r²SCAN+U gives GeV<sub>2</sub>O<sub>6</sub> (P4<sub>2</sub>/mnm) a compression modulus of 262 GPa.

r²SCAN+U predicts that a (1 1 -2)-oriented surface of monoclinic double perovskite Sr<sub>2</sub>CrSbO<sub>6</sub> (C2/m) has an ionisation energy of 3.89 eV.

r²SCAN+rVV10 gives Pb<sub>2</sub>SeS (R-3m) a net magnetization of 0.00 Bohr magnetons per atom.

r²SCAN+rVV10 predicts that YSbS4 (P-1) has a net magnetization of 0.00 Bohr magnetons per atom.

AFQMC on cohesion (against r²SCAN+rVV10) gives SrAgP (P6<sub>3</sub>/mmc) a change in cohesive energy on going from DFT to auxiliary-field QMC of -0.34 eV atom⁻¹.

r²SCAN+U predicts that Bi2VO5 (C2/c) has a G-modulus of 32 GPa and a modulus of elasticity in tension of 82 GPa.

r²SCAN predicts that RuNbO4 (C2/m) (no spin) has an atomic volume of 11.1 Å³/atom.

r²SCAN predicts that SmCr<sub>4</sub>Al<sub>8</sub> (I4/mmm) has a G-modulus of 85 GPa and a modulus of elasticity in tension of 198 GPa.

r²SCAN+rVV10 predicts that SeOF<sub>2</sub> (seleninyl difluoride) (Pca2<sub>1</sub>) has a G-modulus of 7 GPa and a modulus of elasticity in tension of 19 GPa.

r²SCAN gives a (1 0 1)-oriented surface of Fe<sub>2</sub>Ir (I4/mmm) an E<sub>surf</sub> of 2.66 J/m^2.

r²SCAN+rVV10 gives a (2 1 0)-oriented surface of half-Heusler hafnium nickel stannide (F-43m) (without spin polarization) an E<sub>surf</sub> of 2.46 J/m^2.

QSGW with the vertex predicts that In<sub>2</sub>GeTe (I-42d) has an E<sub>g</sub> (QSGW with vertex corrections) of 0.57 eV and an E<sub>g</sub>^dir (QSGW + vertex) of 0.57 eV.

r²SCAN predicts that the (001) surface of Ti5CuSb2 (I4/mcm) has an E<sub>surf</sub> of 1.49 J/m^2.

r²SCAN+rVV10 predicts that GaAlSb2 (I-42d) has a ΔH<sub>f</sub> of -0.22 eV atom⁻¹.

r²SCAN predicts that a (10-14)-oriented surface of HfNbC<sub>2</sub> (R-3m) has an E<sub>surf</sub> of 1.67 J/m^2.

AFQMC on cohesion (against r²SCAN) gives KLiBeO<sub>2</sub> (C2/c) a change in cohesive energy on going from DFT to auxiliary-field QMC of -0.02 eV atom⁻¹.